Calculated properties

NiAs-type AlP in P63/mmc, Ti substituting for Al, 1 in 18; r²SCAN; near-Fermi-level density of states (DOS, window half-width ≈ 0.4 eV): 0.144 states/eV per atom